Calculated properties

anatase TiO2 with 1 Pb for Ti and 2 F for O in 8 formula units, lowest arrangement found, stress-free by HSE06 on r2SCAN+rVV10 geometries (remark: the same calculation in r2SCAN+rVV10 missed its lab check; these methods wrongly put other TiO2 phases below rutile) → energy difference ΔE relative to the rutile structure -167.3 meV per formula unit
brookite TiO2 with 2 Al for Ti and 2 Ta for Ti in 8 formula units, relaxed to zero stress, lowest-energy configuration sampled by HSE06 on r2SCAN+rVV10 geometries (remark: the same calculation in r2SCAN+rVV10 missed its lab check; these methods wrongly put other TiO2 phases below rutile; the brookite cell's phonons weren't tested) → energy difference ΔE relative to the rutile structure -41.1 meV per formula unit
brookite TiO2 with 1 Al for Ti and 1 Ta for Ti in 8 formula units, lowest arrangement found, stress-free by r2SCAN+rVV10 (remark: this method missed its lab check; these methods wrongly put other TiO2 phases below rutile; the brookite cell's phonons weren't tested) → energy difference ΔE relative to the rutile structure -13.7 meV per formula unit
gallium-doped TiO$_2$ anatase (4 Ga in place of titanium and 2 vacant oxygen sites in 8 formula units), relaxed to zero stress, lowest-energy configuration sampled by HSE06 on r2SCAN+rVV10 geometries (remark: the same calculation in r2SCAN+rVV10 missed its lab check; the rutile cell is probably only metastable; the anatase cell is probably only metastable; the anatase cell is partly reconstructed; these methods wrongly put other TiO2 phases below rutile) → energy difference ΔE relative to the rutile structure -226.7 meV per formula unit
α-PbO2-type TiO2 with 1 Dy for Ti and 1 Ta for Ti in 8 formula units, lowest arrangement found, stress-free by r2SCAN+rVV10 (remark: this method missed its lab check; the α-PbO2-type cell is partly reconstructed; these methods wrongly put other TiO2 phases below rutile; the α-PbO2-type cell's phonons weren't tested) → energy difference ΔE relative to the rutile structure -98.0 meV per formula unit
Be-substituted TiO$_2$ in the brookite phase (1 Be replacing Ti, 1 O vacancy, 16-f.u. cell), relaxed to zero stress, lowest-energy configuration sampled by PBEsol (remark: the same calculation in r2SCAN+rVV10 missed its lab check; the rutile cell is partly reconstructed; the rutile cell can't hold a distortion that may lower it; the brookite cell is partly reconstructed; these methods wrongly put other TiO2 phases below rutile; the brookite cell's phonons weren't tested) → energy difference ΔE relative to the rutile structure -18.3 meV per formula unit
anatase TiO2 with 2 Sc for Ti and 2 Cl for O in 8 formula units, lowest arrangement found, stress-free by HSE06 on r2SCAN+rVV10 geometries (remark: the same calculation in r2SCAN+rVV10 missed its lab check; these methods wrongly put other TiO2 phases below rutile) → energy difference ΔE relative to the rutile structure -70.8 meV per formula unit
baddeleyite-type TiO2 with 3 Zr for Ti in 8 formula units, a single unstressed quasi-random cell by PBEsol (remark: not checked against measurements; these methods wrongly put other TiO2 phases below rutile; the baddeleyite-type cell's phonons weren't tested) → energy difference ΔE relative to the rutile structure -53.0 meV per formula unit
anatase TiO$_2$ co-doped with 1 Y and 1 Sb on Ti sites per 8 formula units, relaxed to zero stress, lowest-energy configuration sampled by HSE06 on r2SCAN+rVV10 geometries (remark: the same calculation in r2SCAN+rVV10 missed its lab check; these methods wrongly put other TiO2 phases below rutile) → energy difference ΔE relative to the rutile structure -53.9 meV per formula unit
anatase TiO2 with 1 Be for Ti and 2 Ta for Ti in 8 formula units, lowest arrangement found, stress-free by LDA (remark: the same calculation in r2SCAN+rVV10 missed its lab check; the rutile cell is partly reconstructed; these methods wrongly put other TiO2 phases below rutile) → energy difference ΔE relative to the rutile structure 47.7 meV per formula unit
brookite TiO$_2$ alloyed with Ge on the Ti sublattice (1 Ge per 16 formula units), under stress-free conditions by r2SCAN+rVV10 (remark: this method missed its lab check; these methods wrongly put other TiO2 phases below rutile; the brookite cell's phonons weren't tested) → energy difference ΔE relative to the rutile structure -5.1 meV per formula unit
α-PbO2-type TiO2 with 1 La for Ti and 1 Sb for Ti in 8 formula units, lowest arrangement found, stress-free by PBEsol (remark: the same calculation in r2SCAN+rVV10 missed its lab check; the rutile cell is partly reconstructed; functionals give different forms of the rutile cell; the α-PbO2-type cell is partly reconstructed; these methods wrongly put other TiO2 phases below rutile; the α-PbO2-type cell's phonons weren't tested) → energy difference ΔE relative to the rutile structure -70.4 meV per formula unit
anatase TiO$_2$ co-doped with 1 B and 1 Ta on Ti sites per 8 formula units, relaxed to zero stress, lowest-energy configuration sampled by PBEsol (remark: the same calculation in r2SCAN+rVV10 missed its lab check; these methods wrongly put other TiO2 phases below rutile) → energy difference ΔE relative to the rutile structure -13.4 meV per formula unit
brookite TiO$_2$ alloyed with Te on the Ti sublattice (1 Te per 16 formula units), under stress-free conditions by r2SCAN+rVV10 (remark: this method missed its lab check; these methods wrongly put other TiO2 phases below rutile; the brookite cell's phonons weren't tested) → energy difference ΔE relative to the rutile structure -12.3 meV per formula unit
La/F co-substituted TiO$_2$ (α-PbO$_2$ type, 8 f.u., 1 La replacing Ti and 1 F replacing O), relaxed to zero stress, lowest-energy configuration sampled by LDA (remark: the same calculation in r2SCAN+rVV10 missed its lab check; the rutile cell is partly reconstructed; the α-PbO2-type cell is partly reconstructed; these methods wrongly put other TiO2 phases below rutile; the α-PbO2-type cell's phonons weren't tested) → energy difference ΔE relative to the rutile structure -74.7 meV per formula unit
anatase TiO$_2$ co-doped with 1 Ca on Ti and 2 F on O sites per 16 formula units, relaxed to zero stress, lowest-energy configuration sampled by r2SCAN+rVV10 (remark: this method missed its lab check; the rutile cell can't hold a distortion that may lower it; these methods wrongly put other TiO2 phases below rutile) → energy difference ΔE relative to the rutile structure -18.3 meV per formula unit